a-InGaZnO4 at a low density of 5.53 g/cm³, Zn atom (neighbours O at 1.91, 2.02, 2.06, 2.19 and 2.41 Å; nearest metal Ga at 2.79 Å), sample 1, generated by quenching, no defect introduced / r2SCAN ΔSCF (remark: not checked against measurements; a learned potential made the glass) / zinc 2p core-level binding energy minus its mean value in the film without defects: 0.18 eV
α-cristobalite SiO2(101) surface with 4.9 single silanol groups per nm², Si atom (in C6H18N3Si; bonded to 3 N, and to O of the surface) of the adsorbed product of the step O-H* + SiH(NMe2)3 → O-Si(NMe2)3* + H2, surface coverage 0.61 nm⁻² / PBEsol ΔSCF on r2SCAN+rVV10 geometries (remark: not checked against measurements; the product may have lower forms) / core-level Si 2p3/2 binding-energy shift (relative to Si bonded to H and 3 N in gaseous SiH(NMe2)3): 0.81 eV
the reaction cyclo[CH(O)CHCHCHCHCH]* → C6H6* + O* on Mo(110) / optB88-vdW//rev-vdW-DF2 (remark: the same calculation in rev-vdW-DF2 missed its lab check) / activation barrier relative to the adsorbed reactant: 0.19 eV
hydroxylated monoclinic HfO2(-111), with 2.3 terminal OH and 2.3 bridging OH per nm², band of the bend of OH bonded to two Hf (the 2nd highest in wavenumber of 5 such; one mode per cell) at the reacting site after the step O-H* + HfCl4 → O-HfCl3* + HCl, 1.3 nm² cell / rev-vdW-DF2 (remark: not checked against measurements; the product may have lower forms) / infrared intensity per cell for polarization perpendicular to the surface: 14 km/mol
silicon, (N_Si + V_Si) complex, spin state with total moment 1 μB for defect charge 0 and 0 μB for defect charge -1 / DD-r2SCAN (remark: the spin is unsure; a lower electronic state was found; other motions may carry the capture; the carrier moves to other atoms on the way, and a lower barrier may exist; such barriers missed their lab check, and real ones can be far lower) / Eb (Marcus), hole capture, q = -1: 0.26 eV
sulfur impurity at the (10-12)[1-210] symmetric tilt boundary in hexagonal close-packed ruthenium, one solute per 0.69 nm² of boundary area / r²SCAN (remark: not checked against measurements) / energy change on moving the solute from a substitutional site in bulk Ru to the free-surface site where cleavage leaves it: -2.82 eV